## SrRuO<sub>3</sub> (space group Cmcm, #63), V<sub>Sr</sub><sup>0</sup> defect, 30-atom supercell
GGA-PBE results
average DOS within approximately ±0.4 eV of the Fermi level: 0.691 states/eV per atom

## HfGa<sub>2</sub> (space group I4<sub>1</sub>/amd, #141)
vdW-DF-C09 results
average DOS within approximately ±0.4 eV of the Fermi level: 0.306 states/eV per atom

## TiAl4 (space group Immm), (001) surface, 14.0 Å film
GGA-PBE results
work function φ: 4.64 eV

## InScAl<sub>2</sub>O<sub>6</sub> (space group R3, #146)
GGA-PBEsol results
E<sub>form</sub>: -2.86 eV atom⁻¹